Computed values

According to PBE+D3(BJ), phosphorus at the selenium position (P<sub>Se</sub>) (site 4 of 4) in WMo<sub>3</sub>S<sub>4</sub>Se<sub>4</sub> [#156] (25% P doping) (remark: doubtful) has a total magnetic moment per cell of 0.089 Bohr magnetons and a largest atomic spin magnetic moment of 0.031 Bohr magnetons.
According to optB88-vdW, manganese at the tungsten position (Mn<sub>W</sub>) in hexagonal tungsten disilicide [#180] (1 in every 9 substituted) (remark: doubtful) has a total magnetic moment per cell of 1.001 Bohr magnetons and a largest atomic spin magnetic moment of 1.048 Bohr magnetons.
According to DFT (PBE), magnesium at the gallium position (Mg<sub>Ga</sub>) in monoclinic GaAlO<sub>3</sub> (16.7% Mg doping) (remark: doubtful) has a total magnetic moment per cell of 0.999 Bohr magnetons.
At the DFT (PBEsol) level, a neutral vacant aluminum site (Va<sub>Al</sub>) (next to 1 Al and 3 Se) in a sheet of ordered AlSe<sub>0.5</sub>S<sub>0.5</sub> (supercell size: 36 atoms) shows a total magnetic moment per cell of 1 Bohr magnetons and a largest atomic spin magnetic moment of 0.047 Bohr magnetons.
According to DFT (PBEsol), niobium at the titanium position (Nb<sub>Ti</sub>) in Pb<sub>2</sub>HfTiO<sub>6</sub> [#25] (1 in every 4 substituted) (remark: doubtful) has a total magnetic moment per cell of 0.112 Bohr magnetons and a largest atomic spin magnetic moment of 0.030 Bohr magnetons.
According to DFT (PBEsol), indium at the silicon position (In<sub>Si</sub>) (site 3 of 3) in SnGe<sub>2</sub>Si<sub>3</sub>N<sub>8</sub> [#6] (11.1% In doping) (remark: doubtful: the moment doesn't fit the electron count, so bands are partly filled on this k-mesh) has a total magnetic moment per cell of 0.553 Bohr magnetons and a largest atomic spin magnetic moment of 0.158 Bohr magnetons.
According to DFT (PBEsol), a neutral In vacancy in InGa2N3 [P63mc] (36-atom cell) has a total magnetic moment per cell of 2.999 Bohr magnetons and a largest atomic spin magnetic moment of 0.640 Bohr magnetons.
At the HSE06 hybrid DFT level, phosphorus at the sulfur position (P<sub>S</sub>) in ordered SnS<sub>0.5</sub>Se<sub>1.5</sub> [#156] (1 in every 4 substituted) shows a total magnetic moment per cell of 1 Bohr magnetons and a largest atomic spin magnetic moment of 0.215 Bohr magnetons.
At the DFT (PBEsol) level, a neutral vacant cobalt site (Va<sub>Co</sub>) in ordered Ta<sub>0.5</sub>Nb<sub>0.5</sub>Co<sub>2</sub> [#216] (supercell size: 24 atoms) (remark: doubtful) shows a total magnetic moment per cell of 0.009 Bohr magnetons and a largest atomic spin magnetic moment of 0.014 Bohr magnetons.
At the DFT (PBEsol) level, rubidium at the silver position (Rb<sub>Ag</sub>) in AgCrSe<sub>2</sub> (silver chromium diselenide) [#160] (1 in every 7 substituted) shows a total magnetic moment per cell of 21 Bohr magnetons and a largest atomic spin magnetic moment of 2.994 Bohr magnetons.
According to r2SCAN meta-GGA, fluorine at the oxygen position (F<sub>O</sub>) (next to 1 In) in Ba<sub>3</sub>In<sub>2</sub>O<sub>6</sub> [#139] (16.7% F doping) (remark: doubtful: the moment doesn't fit the electron count, so bands are partly filled on this k-mesh) has a total magnetic moment per cell of 0.665 Bohr magnetons and a largest atomic spin magnetic moment of 0.124 Bohr magnetons.
At the revPBE level, C substituting for N (site 2 of 8) in GeSi2N4 [Pm] (1 in 16) shows a total magnetic moment per cell of 1 Bohr magnetons and a largest atomic spin magnetic moment of 0.698 Bohr magnetons.
At the DFT (PBEsol) level, a neutral vacant hafnium site (Va<sub>Hf</sub>) in ordered Hf<sub>0.5</sub>Zr<sub>0.5</sub>O<sub>2</sub> [#115] (supercell size: 24 atoms) shows a total magnetic moment per cell of 4 Bohr magnetons and a largest atomic spin magnetic moment of 0.696 Bohr magnetons.
At the DFT (PBEsol) level, nitrogen at the oxygen position (N<sub>O</sub>) (5-fold site) in YBaCuFeO<sub>5</sub> [#99] (5% N doping) shows a total magnetic moment per cell of 16.67 Bohr magnetons and a largest atomic spin magnetic moment of 3.134 Bohr magnetons.
At the DFT (PBE) level, Hg substituting for Al in OsAl2 [I4/mmm] (under -1.6% of biaxial strain in the (001) plane, 1 in 32) (remark: doubtful) shows a total magnetic moment per cell of 0.222 Bohr magnetons and a largest atomic spin magnetic moment of 0.007 Bohr magnetons.
At the DFT (PBEsol) level, In substituting for Si (6-fold site) in Ge2SiN4 [R3m] (1 in 4) (remark: doubtful) shows a total magnetic moment per cell of 0.487 Bohr magnetons and a largest atomic spin magnetic moment of 0.051 Bohr magnetons.
At the WC level, vanadium at the titanium position in ordered Hf<sub>0.5</sub>Ti<sub>0.5</sub>O<sub>2</sub> [#119] (1 in every 5 substituted) shows a total magnetic moment per cell of 1 Bohr magnetons and a largest atomic spin magnetic moment of 0.849 Bohr magnetons.
At the DFT (PBE) level, a neutral Mg vacancy (site 1 of 6) in Mg6SbAs3 [Cm] (30-atom cell) (remark: doubtful) shows a total magnetic moment per cell of 0.284 Bohr magnetons and a largest atomic spin magnetic moment of 0.021 Bohr magnetons.
At the r2SCAN meta-GGA level, niobium at the zirconium position (Nb<sub>Zr</sub>) in cubic calcium zirconate [#221] (12.5% Nb doping) (remark: doubtful) shows a total magnetic moment per cell of 0.332 Bohr magnetons and a largest atomic spin magnetic moment of 0.190 Bohr magnetons.
At the AM05 level, neutral hydrogen in an interstitial position (H<sub>i</sub>) in zinc-blende gallium phosphide [#216] (supercell size: 32 atoms) (remark: doubtful: the moment doesn't fit the electron count, so bands are partly filled on this k-mesh) shows a total magnetic moment per cell of 0.851 Bohr magnetons and a largest atomic spin magnetic moment of 0.127 Bohr magnetons.
According to DFT (PBE), Fe substituting for Ge in ZnGeN2 [P3m1] (1 in 9) (remark: doubtful: the moment doesn't fit the electron count, so bands are partly filled on this k-mesh) has a total magnetic moment per cell of 4.245 Bohr magnetons and a largest atomic spin magnetic moment of 3.119 Bohr magnetons.
At the DFT (PBE) level, mercury at the potassium position (Hg<sub>K</sub>) in Li<sub>2</sub>KAgF<sub>4</sub> [#82] (1 in every 4 substituted) (remark: doubtful: the moment doesn't fit the electron count, so bands are partly filled on this k-mesh) shows a total magnetic moment per cell of 0.805 Bohr magnetons and a largest atomic spin magnetic moment of 0.226 Bohr magnetons.
At the DFT (PBEsol) level, a neutral vacant germanium site (Va<sub>Ge</sub>) in ordered Ge<sub>0.25</sub>Si<sub>0.75</sub>C [#156] (supercell size: 32 atoms) (remark: doubtful) shows a total magnetic moment per cell of 0.487 Bohr magnetons and a largest atomic spin magnetic moment of 0.214 Bohr magnetons.
According to r2SCAN meta-GGA, a neutral Si vacancy (site 2 of 2) in GeSi3O8 [Cmmm] (24-atom cell) has a total magnetic moment per cell of 3.968 Bohr magnetons and a largest atomic spin magnetic moment of 0.556 Bohr magnetons.
According to r2SCAN meta-GGA, a neutral vacant silicon site (Va<sub>Si</sub>) in LiNbO3-type magnesium metasilicate (supercell size: 40 atoms) has a total magnetic moment per cell of 4 Bohr magnetons and a largest atomic spin magnetic moment of 0.496 Bohr magnetons.
According to DFT (PBEsol), O substituting for N in Li4NF [I41/a] (1 in 8) (remark: doubtful) has a total magnetic moment per cell of 0.256 Bohr magnetons and a largest atomic spin magnetic moment of 0.002 Bohr magnetons.
According to DFT (PBEsol), indium at the germanium position (In<sub>Ge</sub>) (site 6 of 8) in Ge<sub>2</sub>Si [#156] (12.5% In doping) (remark: doubtful) has a total magnetic moment per cell of 0.095 Bohr magnetons and a largest atomic spin magnetic moment of 0.023 Bohr magnetons.
According to DFT (PBE), arsenic at the sulfur position (As<sub>S</sub>) in a sheet of ZrS<sub>2</sub> (zirconium disulfide) (biaxial strain ε<sub>∥</sub> = +1%, As doping level 12.5%) (remark: doubtful: the moment doesn't fit the electron count, so bands are partly filled on this k-mesh) has a total magnetic moment per cell of 0.750 Bohr magnetons and a largest atomic spin magnetic moment of 0.239 Bohr magnetons.
According to vdW-DF, phosphorus at the oxygen position (P<sub>O</sub>) (site 2 of 4) in LaYNb<sub>2</sub>O<sub>8</sub> [#5] (12.5% P doping) has a total magnetic moment per cell of 1 Bohr magnetons and a largest atomic spin magnetic moment of 0.537 Bohr magnetons.
According to r²SCAN+D3(BJ)-ATM, silver at the cadmium position (Ag<sub>Cd</sub>) in MgCdZn<sub>2</sub>O<sub>4</sub> [#38] (25% Ag doping) has a total magnetic moment per cell of 1 Bohr magnetons and a largest atomic spin magnetic moment of 0.303 Bohr magnetons.
At the r2SCAN meta-GGA level, a neutral vacant titanium site (Va<sub>Ti</sub>) in half-Heusler titanium cobalt antimonide (supercell size: 24 atoms) (remark: doubtful) shows a total magnetic moment per cell of 2 Bohr magnetons.
At the DFT (PBE) level, niobium at the hafnium position (Nb<sub>Hf</sub>) (site 2 of 2) in ordered Hf<sub>0.75</sub>Zr<sub>0.25</sub>O<sub>2</sub> [#25] (1 in every 6 substituted) shows a total magnetic moment per cell of 1 Bohr magnetons and a largest atomic spin magnetic moment of 0.740 Bohr magnetons.